DFT results

According to LC-ωPBE-D3(BJ)/SMD//B3LYP-D4, the aqueous Ta–O cleavage reaction between NH2OH (reacting at its O site) and TaO(OH)2-OTaO(OH)2 (a molecular model of Ta2O5) (3 additional explicit waters, etchant concentration 1 mol/L, via initial coordination of the entering group to the metal) (remark: this method missed its lab check; the metal has fewer neighbors than in many solids, so may react far more easily than its film; the metal may hold too few waters; ωB97M-V's barriers on metals are below measured ones; forms with a further bridge, which can be much lower, were left out) has a Gibbs free energy barrier at 25 °C (largest rise from the reactants or any preceding minimum) of 54.1 kJ mol⁻¹ and a log10 of the Eyring rate constant per bond (s⁻¹) at 25 °C and 1 M etchant of 3.3.
At the PBE0-D3(BJ)/SMD//B3LYP-D4 level, the aqueous cleavage of the Ti-N bond of Ti(NH2)3-NHTi(NH2)3 (a cluster model of a nitrogen-rich nitride of Ti) by HF2⁻ (3 additional explicit waters, etchant concentration 1 mol/L, via initial coordination of the entering group to the metal) (remark: this method missed its lab check; the metal has fewer neighbors than in many solids, so may react far more easily than its film; the metal may hold too few waters; ωB97M-V's barriers on metals are below measured ones; forms with a further bridge, which can be much lower, were left out) shows a Δ‡G at 25 °C (greatest increase from the reactants or any preceding local minimum, counting those off the path) of 43.7 kJ mol⁻¹ and a log10 of the Eyring rate constant per bond (s⁻¹) at 25 °C and 1 M etchant of 5.1.